Simulation summary

crystal; space group; method; mass density [g/cc]; E_compound − E_competing phases [meV per atom]; density of states at the Fermi energy [per eV per atom]
YRu2Si2; I4/mmm; DFT-PBEsol; 7.09; -133; 0.49